Calculated properties

trigonal barium copper arsenide (BaCu₂As₂) (P-3m1, no. 164) by r2SCAN → computed energy gap 0.0 eV
orthorhombic CsTaB₂O₆ (Amm2, no. 38) by r2SCAN → computed energy gap 3.8 eV
chalcopyrite ZnSnAs2 (I-42d) by HSE06 → computed energy gap 0.7 eV; vs experiment: band gap = 0.73 eV
tetragonal potassium manganese phosphide (KMnP) (P4/nmm, no. 129) by r2SCAN → computed energy gap 1.2 eV
Li3AlF6 (Fm-3m) by r2SCAN+rVV10 → computed energy gap 7.6 eV
orthorhombic YGa intermetallic (Cmcm, no. 63) by r2SCAN+rVV10 → computed energy gap 0.0 eV
monoclinic HfSeS₂ (Pm, no. 6) by HSE06 → computed energy gap 1.1 eV
monoclinic potassium tantalum sulfide (KTa₂S₄) (P2/m, no. 10) by r2SCAN+rVV10 → computed energy gap 0.0 eV
monoclinic CsSbN₂ (C2/c, no. 15) by HSE06 → computed energy gap 2.6 eV
monoclinic AsOI (P2₁, no. 4) by HSE06 → computed energy gap 1.9 eV
hexagonal SrPtBi intermetallic (P-6m2, no. 187) by r2SCAN+rVV10 → computed energy gap 0.0 eV
β-GaS (P63/mmc) by vdW-DF-cx → computed energy gap 1.6 eV; vs experiment: band gap = 2.5 eV